Simulation summary

hexagonal CaAgP (10-10)/tetragonal BaZrN2 (001) / r2SCAN+rVV10 / ideal work of separation: 1.15 J/m2 / minimum interfacial distance: 2.12 angstrom / interfacial dipole: 1.76 eV
D03 Fe3Si (111)/InSe (0001) [P63/mmc] / r2SCAN+rVV10 / minimum interfacial distance: 2.37 angstrom / interfacial dipole: -1.19 eV
face-centered cubic Pd (100)/B1 NaI (100) / r2SCAN+rVV10 / minimum interfacial distance: 2.66 angstrom / interfacial dipole: 1.81 eV
rhombohedral Bi2Te2Se (0001)/monoclinic BiVO4 (010) / r2SCAN+rVV10 / ideal work of separation: 0.309 J/m2 / minimum interfacial distance: 3.12 angstrom / interfacial dipole: -0.330 eV
C2/m CuAl(11-2) on Im-3m W(110) / r2SCAN+rVV10 / ideal work of separation: 4.16 J/m2 / minimum interfacial distance: 2.44 angstrom / contact potential difference (CPD): -0.600 eV
Cmcm InBr(010) on F-43m ZnTe(110) / r2SCAN+rVV10 / ideal work of separation: 0.273 J/m2 / minimum interfacial distance: 2.59 angstrom / interfacial dipole: -0.681 eV
hexagonal V2AlC (0001)/orthorhombic AlInN2 (100) [wurtzite (11-20)] / r2SCAN+rVV10 (remark: this method failed a lab check: work of separation) / ideal work of separation: 3.30 J/m2
Pnma LaGaO3(100) on P4mm BaTiO3(110) / r2SCAN+rVV10 / ideal work of separation: 2.97 J/m2 / minimum interfacial distance: 1.96 angstrom / interfacial dipole: 0.181 eV
Si/Si0.6875Ge0.3125 on Ge(110) / HSE06 with spin–orbit coupling / conduction band offset E_c(Si0.6875Ge0.3125) − E_c(Si): 0.179 eV / valence band offset E_v(Si) − E_v(Si0.6875Ge0.3125): -0.171 eV / calculated E_g(Si): 0.845 eV / calculated E_g(Si0.6875Ge0.3125): 0.853 eV
1T-PtTe2 (0001)/hexagonal MoS2 (0001) / r2SCAN+rVV10 (remark: this method failed a lab check: work of separation) / ideal work of separation: 0.298 J/m2
Pna21 MgGeN2(100) on Cmcm KCuO2(010), fit 3 / r2SCAN+rVV10 with HSE06 band edges / valence band offset E_v(MgGeN2) − E_v(KCuO2): -0.257 eV / conduction band offset E_c(MgGeN2) − E_c(KCuO2): 0.966 eV
AlIr5Mg2B2 (No. 127) / DFT-r2SCAN / bulk modulus K: 234 GPa
bct In (101)/orthorhombic FeAl3Si2 (110), lattice match 3 / r2SCAN+rVV10 / ideal work of separation: 1.60 J/m2 / minimum interfacial distance: 2.64 angstrom / contact potential difference (CPD): -0.408 eV
rhombohedral CaCN2 (01-12)/hexagonal BN (0001) / r2SCAN+rVV10 / ideal work of separation: 0.346 J/m2 / minimum interfacial distance: 2.98 angstrom / interfacial dipole: 0.306 eV
P63/mmc Mg(10-11) on Fm-3m HoN(100) / r2SCAN+rVV10 with HSE06 band edges (remark: this method failed a lab check: a barrier's change between two metals on one substrate; 4f levels left out) / φ_Bn: -0.335 eV / φ_Bp: 1.16 eV
Ir(111) on La2SiO5(−101) (X1 oxyorthosilicate structure) / r2SCAN+rVV10 (remark: this method failed a lab check: a work of adhesion's change between two substrates) / ideal work of separation: 1.27 J/m2 / work of adhesion (limited to the metal's work of cohesion): 1.27 J/m2 / contact angle: 124 deg
GaP/InxGa1−xP (x = 0.625) heterostructure (substrate: AlAs0.5P0.5(001)) / HSE06 with spin–orbit coupling / conduction band offset E_c(In0.625Ga0.375P) − E_c(GaP): -0.0233 eV / valence band offset E_v(GaP) − E_v(In0.625Ga0.375P): -0.0382 eV / calculated E_g(GaP): 1.85 eV / calculated E_g(In0.625Ga0.375P): 1.79 eV
1L-SnS2 supported on Y (10-10) / r2SCAN+rVV10 (remark: the sheet didn't stay whole) / W_ad (unrelaxed): 11.9 J/m2 / WF of the contact: 3.43 eV / change in E_vac after adding the 2D layer: 1.57 eV
hexagonal Si3N4 (10-10)/rhombohedral RbLaS2 (0001) interface / r2SCAN+rVV10 with HSE06 band edges / valence band offset E_v(Si3N4) − E_v(RbLaS2): -2.55 eV / conduction band offset E_c(Si3N4) − E_c(RbLaS2): -0.191 eV
orthorhombic RuSb2 (110)/tetragonal AlInP2 (112) [zincblende (110)] interface / r2SCAN+rVV10 with HSE06 band edges / valence band offset E_v(RuSb2) − E_v(AlInP2): 0.354 eV / conduction band offset E_c(RuSb2) − E_c(AlInP2): -1.31 eV
tetragonal AlInP2 (100) [zincblende (110)]/zircon-type TaBO4 (100) interface / r2SCAN+rVV10 with HSE06 band edges / valence band offset E_v(AlInP2) − E_v(TaBO4): 3.25 eV / conduction band offset E_c(AlInP2) − E_c(TaBO4): 0.139 eV
Fddd Sc2S3(001) on Fm-3m MgO(100) / r2SCAN+rVV10 / ideal work of separation: 0.635 J/m2 / minimum interfacial distance: 2.13 angstrom / interfacial dipole: 1.63 eV
Pm-3m NiAl(110) on Fm-3m KBr(110), fit 3 / r2SCAN+rVV10 (remark: this method failed a lab check: work of separation) / ideal work of separation: 0.330 J/m2
hexagonal Re (0001) on a rhombohedral CaMgC2O6 (10-11) substrate / r2SCAN+rVV10 with HSE06 band edges (remark: this method failed a lab check: a barrier's change between two metals on one substrate) / φ_Bn: 2.83 eV / φ_Bp: 4.37 eV